Q: What does r2SCAN give for orthorhombic Ru4Al3Ge in Pmmm?
A: The elastic stiffness constant C44 is 109 GPa, the elastic stiffness constant C55 is 128 GPa and the elastic stiffness constant C66 is 123 GPa.

Q: What does r2SCAN+U give for triclinic In2CrF5 in P-1?
A: The elastic stiffness constant C44 is 7.6 GPa, the elastic stiffness constant C55 is 9.4 GPa, the elastic stiffness constant C66 is 14.0 GPa, the elastic stiffness constant C14 is 0.0 GPa, the elastic stiffness constant C15 is 0.1 GPa and the elastic stiffness constant C16 is -1.4 GPa.

Task: estimate the r2SCAN result for tetragonal LaMg2GaGe in I4mm.
Answer: elastic stiffness constant C11 112 GPa, elastic stiffness constant C12 37.6 GPa, elastic stiffness constant C13 38.5 GPa, elastic stiffness constant C33 103 GPa, elastic stiffness constant C44 45.3 GPa and elastic stiffness constant C66 48.5 GPa

Q: What does r2SCAN give for orthorhombic MoNi2 in Cmcm?
A: The elastic stiffness constant C44 is 44.6 GPa, the elastic stiffness constant C55 is 96.0 GPa and the elastic stiffness constant C66 is 96.1 GPa.

Task: estimate the r2SCAN result for monoclinic MgNbO3F in C2/m.
Answer: elastic stiffness constant C11 174 GPa, elastic stiffness constant C12 88.2 GPa, elastic stiffness constant C13 62.1 GPa, elastic stiffness constant C22 239 GPa, elastic stiffness constant C23 74.5 GPa and elastic stiffness constant C33 236 GPa

Q: What does r2SCAN+rVV10 give for monoclinic In2HfS3 in P21/m?
A: The elastic stiffness constant C46 is -4.6 GPa.

Q: What does r2SCAN+U give for hexagonal Cs3Fe2F9 in P63/mmc?
A: The elastic stiffness constant C11 is 45.2 GPa, the elastic stiffness constant C12 is 22.4 GPa, the elastic stiffness constant C13 is 14.2 GPa, the elastic stiffness constant C33 is 34.3 GPa and the elastic stiffness constant C44 is 12.3 GPa.

Q: What does r2SCAN+rVV10 give for monoclinic C7H6CuIN4 in C2?
A: The elastic stiffness constant C44 is 10.4 GPa, the elastic stiffness constant C55 is 10.3 GPa, the elastic stiffness constant C66 is 13.7 GPa, the elastic stiffness constant C15 is -5.2 GPa, the elastic stiffness constant C25 is 0.5 GPa and the elastic stiffness constant C35 is -7.4 GPa.

Q: What does r2SCAN give for orthorhombic Ag2Au7In2 in Immm?
A: The elastic stiffness constant C11 is 128 GPa, the elastic stiffness constant C12 is 115 GPa, the elastic stiffness constant C13 is 106 GPa, the elastic stiffness constant C22 is 137 GPa, the elastic stiffness constant C23 is 101 GPa and the elastic stiffness constant C33 is 142 GPa.

Task: estimate the r2SCAN result for tetragonal Li2PdF6 in P42/mnm.
Answer: elastic stiffness constant C11 76.6 GPa, elastic stiffness constant C12 57.0 GPa, elastic stiffness constant C13 32.4 GPa, elastic stiffness constant C33 112 GPa, elastic stiffness constant C44 32.4 GPa and elastic stiffness constant C66 44.5 GPa

Q: What does r2SCAN+rVV10 give for monoclinic RbCrP2Se5S2 in C2?
A: The elastic stiffness constant C44 is 2.8 GPa, the elastic stiffness constant C55 is 9.4 GPa, the elastic stiffness constant C66 is 20.1 GPa, the elastic stiffness constant C15 is 4.5 GPa, the elastic stiffness constant C25 is -2.1 GPa and the elastic stiffness constant C35 is 1.4 GPa.

Q: What does r2SCAN+rVV10 give for tetragonal ordered BaTe0.5Se0.5 in P4/mmm?
A: The elastic stiffness constant C11 is 62.0 GPa, the elastic stiffness constant C12 is 34.5 GPa, the elastic stiffness constant C13 is 10.7 GPa, the elastic stiffness constant C33 is 86.0 GPa, the elastic stiffness constant C44 is 13.5 GPa and the elastic stiffness constant C66 is 37.7 GPa.

Task: estimate the r2SCAN result for orthorhombic BaAuAl3 in Cmcm.
Answer: elastic stiffness constant C44 45.3 GPa, elastic stiffness constant C55 52.4 GPa and elastic stiffness constant C66 51.3 GPa

Q: What does r2SCAN give for monoclinic CsTm(SeO3)Cl2 in P21/c?
A: The elastic stiffness constant C44 is 4.5 GPa, the elastic stiffness constant C55 is 7.5 GPa, the elastic stiffness constant C66 is 16.0 GPa, the elastic stiffness constant C15 is 0.4 GPa, the elastic stiffness constant C25 is 1.3 GPa and the elastic stiffness constant C35 is 4.5 GPa.

Q: What does r2SCAN+rVV10 give for monoclinic HgBi2 in C2/c?
A: The elastic stiffness constant C46 is -0.6 GPa.

Task: estimate the r2SCAN result for tetragonal Sr2Au3ZnGa4 in P-4m2.
Answer: elastic stiffness constant C11 117 GPa, elastic stiffness constant C12 37.9 GPa, elastic stiffness constant C13 64.1 GPa, elastic stiffness constant C33 106 GPa, elastic stiffness constant C44 26.1 GPa and elastic stiffness constant C66 20.8 GPa

Q: What does r2SCAN give for orthorhombic Ba4InIrO8 in Cmmm?
A: The elastic stiffness constant C44 is 36.0 GPa, the elastic stiffness constant C55 is 67.0 GPa and the elastic stiffness constant C66 is 39.5 GPa.

Task: estimate the r2SCAN+U result for monoclinic Zn2MnO3 in Cc.
Answer: elastic stiffness constant C46 -18.2 GPa

Q: What does r2SCAN+rVV10 give for C20H26O16Zn2 in P-1?
A: The elastic stiffness constant C24 is 12.3 GPa, the elastic stiffness constant C25 is 6.2 GPa, the elastic stiffness constant C26 is 26.2 GPa, the elastic stiffness constant C34 is 13.2 GPa, the elastic stiffness constant C35 is 9.3 GPa and the elastic stiffness constant C36 is 10.0 GPa.

Task: estimate the r2SCAN result for ErCrB4 in Pbam.
Answer: elastic stiffness constant C44 218 GPa, elastic stiffness constant C55 215 GPa and elastic stiffness constant C66 244 GPa

Task: estimate the r2SCAN result for hexagonal Sr5Ga2Al3Sn in P-6m2.
Answer: elastic stiffness constant C11 75.5 GPa, elastic stiffness constant C12 24.3 GPa, elastic stiffness constant C13 20.9 GPa, elastic stiffness constant C33 78.5 GPa and elastic stiffness constant C44 26.8 GPa

Q: What does r2SCAN give for rhombohedral Nb3Mo3Al2 in R32?
A: The elastic stiffness constant C11 is 316 GPa, the elastic stiffness constant C12 is 130 GPa, the elastic stiffness constant C13 is 147 GPa, the elastic stiffness constant C33 is 310 GPa, the elastic stiffness constant C44 is 105 GPa and the elastic stiffness constant C14 is 24.8 GPa.

Task: estimate the r2SCAN+rVV10 result for monoclinic ordered TiTe1.5S0.5 in Pm.
Answer: elastic stiffness constant C44 13.4 GPa, elastic stiffness constant C55 10.1 GPa, elastic stiffness constant C66 36.0 GPa, elastic stiffness constant C15 -3.5 GPa, elastic stiffness constant C25 3.8 GPa and elastic stiffness constant C35 -0.4 GPa

Task: estimate the r2SCAN result for rhombohedral LaAl3Ge3 in R-3.
Answer: elastic stiffness constant C15 -10.4 GPa

Q: What does r2SCAN give for K2PdS8O26 in P-1?
A: The elastic stiffness constant C24 is -0.9 GPa, the elastic stiffness constant C25 is -0.2 GPa, the elastic stiffness constant C26 is -0.7 GPa, the elastic stiffness constant C34 is 2.1 GPa, the elastic stiffness constant C35 is 2.1 GPa and the elastic stiffness constant C36 is 3.1 GPa.

Task: estimate the r2SCAN result for monoclinic ZnSiP in C2/m.
Answer: elastic stiffness constant C46 -4.3 GPa

Q: What does r2SCAN+U give for V4Mo2O13 in P1?
A: The elastic stiffness constant C24 is -7.7 GPa, the elastic stiffness constant C25 is -5.2 GPa, the elastic stiffness constant C26 is 17.3 GPa, the elastic stiffness constant C34 is -0.1 GPa, the elastic stiffness constant C35 is -14.6 GPa and the elastic stiffness constant C36 is -5.9 GPa.

Q: What does r2SCAN+rVV10 give for Sb3Se4 in R-3m (remark: elastically unstable)?
A: The elastic stiffness constant C11 is 45.4 GPa, the elastic stiffness constant C12 is 73.2 GPa, the elastic stiffness constant C13 is 27.8 GPa, the elastic stiffness constant C33 is 38.5 GPa, the elastic stiffness constant C44 is 14.7 GPa and the elastic stiffness constant C14 is 0.9 GPa.

Q: What does r2SCAN give for monoclinic Mg2Pd2Au3 in C2/m?
A: The elastic stiffness constant C11 is 178 GPa, the elastic stiffness constant C12 is 118 GPa, the elastic stiffness constant C13 is 95.4 GPa, the elastic stiffness constant C22 is 155 GPa, the elastic stiffness constant C23 is 102 GPa and the elastic stiffness constant C33 is 182 GPa.

Q: What does r2SCAN give for monoclinic Nb2Pd4Pt in C2/m?
A: The elastic stiffness constant C11 is 333 GPa, the elastic stiffness constant C12 is 184 GPa, the elastic stiffness constant C13 is 145 GPa, the elastic stiffness constant C22 is 299 GPa, the elastic stiffness constant C23 is 212 GPa and the elastic stiffness constant C33 is 284 GPa.

Task: estimate the r2SCAN result for orthorhombic DyOsB4 in Pbam.
Answer: elastic stiffness constant C44 175 GPa, elastic stiffness constant C55 188 GPa and elastic stiffness constant C66 231 GPa

Q: What does r2SCAN+rVV10 give for monoclinic C12H9EuN2O8 in Cc?
A: The elastic stiffness constant C46 is -3.7 GPa.